DFT results

Calculations on the point defect As_i in ZnInGaO4 (R3m) (ordered host, 1×10²⁰ defects per cm³ in charge state +3, at 300 K, within the RTA, excluding free-carrier scattering) with PBEsol (partly with r2SCAN force constants) + T-matrix and Boltzmann transport (remark: the same calculation in r2SCAN missed its lab check on dopants that give free carriers; the defect's scattering is probably a little low; the real, disordered material conducts heat much less well; rough, as an atom is too loosely held to be harmonic) yield a phonon frequency at 50% thermal conductivity accumulation of 1.3 THz and a Λ_ph at 50% cumulative κ_ph of 120 nm.